DFT results

PBEsol on HSE06 geometries run on baddeleyite (zirconium(IV) oxide), (Sc_Zr–V_O) defect complex, charge 0, spin 1/2, on the O site with 3 Zr at a mean 2.09 Å, about C1 symmetry, nucleus: Sc with 6 O at 2.06 to 2.22 Å, part of the defect, 4.16 Å from the atom with the most spin (remark: transition-metal guests' couplings missed their lab check) finished: scandium-45 isotropic hyperfine constant = 39.7 MHz, axial anisotropic part b of the scandium-45 hyperfine tensor (A∥ = a + 2b) = 7.31 MHz
DFT-HSE06 run on ferroelectric orthorhombic hafnium(IV) oxide, (Sc_Hf–V_O) defect complex, charge +2, spin 1/2, on the O site with 3 Hf at a mean 2.10 Å, about C1 symmetry, nucleus: Sc with 6 O at 2.05 to 2.26 Å, part of the defect, 2.26 Å from the atom with the most spin (remark: transition-metal guests' couplings missed their lab check; the electron may be partly the host's own) finished: scandium-45 isotropic hyperfine constant = -8.79 MHz, axial anisotropic part b of the scandium-45 hyperfine tensor (A∥ = a + 2b) = 0.93 MHz
DD-PBE0 on HSE06 geometries run on wurtzite GaN (space group P63mc), Sc on Ga's site next to interstitial N, charge 0, spin 1/2, about C1 symmetry, nucleus: Sc with 5 N at 2.01 to 2.16 Å, part of the defect, 2.01 Å from the atom with the most spin (remark: transition-metal guests' couplings missed their lab check) finished: scandium-45 isotropic hyperfine constant = -10.9 MHz, axial anisotropic part b of the scandium-45 hyperfine tensor (A∥ = a + 2b) = 2.88 MHz